r²SCAN+rVV10 gives CsErO2 (Pbca) a bulk modulus B0 of 42 GPa. DFT-PBEsol gives Yb2GaSi (Amm2) a bulk modulus B0 of 59 GPa. r²SCAN+rVV10 predicts that BiIn4Te3 (Pm-3m) has a bulk modulus B0 of 50 GPa. DFT-r2SCAN predicts that Hf4CN3 (R-3m) has a bulk modulus B0 of 271 GPa. r²SCAN+rVV10 predicts that Hf4Be2GeSiTe2 (Imm2) has a bulk modulus B0 of 67 GPa. r²SCAN+rVV10 predicts that SrHgSiS4 (Pnn2) has a bulk modulus B0 of 42 GPa. r²SCAN+U gives HfMoO4 (C2/m) a bulk modulus B0 of 230 GPa. DFT-r2SCAN predicts that LiAgIn2Te4 (I-42m) has a bulk modulus B0 of 33 GPa. r²SCAN+rVV10 predicts that Ti6Ru5OsP6 (Amm2) has a bulk modulus B0 of 245 GPa. r²SCAN+rVV10 gives SrCa3Sb4S8F4 (P1) a bulk modulus B0 of 30 GPa. DFT-r2SCAN predicts that SrCaNi2H6 (P4/nmm) has a bulk modulus B0 of 77 GPa. DFT-PBEsol predicts that Th3PaC4 (I4/mmm) has a bulk modulus B0 of 145 GPa.